Computed values

Q: What does PET-OMat-S (machine-learned potential) give for In3GaAs2Sb2 (C2/m, No. 12)?
A: The lowest optical-branch frequency at the BZ center (negative for an imaginary mode) is 43.06 cm⁻¹.

Task: estimate the PET-MAD-S 1.6 (machine-learned potential) result for Y4Sc (I4/m, No. 87).
Answer: lowest optical-branch frequency at the BZ center (negative for an imaginary mode) 84.99 cm⁻¹

Task: estimate the PET-MAD-S 1.6 (machine-learned potential) result for Sr6Ca2N4Se (R3m).
Answer: lowest optical-branch frequency at the BZ center (negative for an imaginary mode) 58.76 cm⁻¹

Q: What does SevenNet-0 (machine-learned potential) give for BiZnAsO (R-3m, No. 166)?
A: The lowest optical-branch frequency at the BZ center (negative for an imaginary mode) is 32.00 cm⁻¹.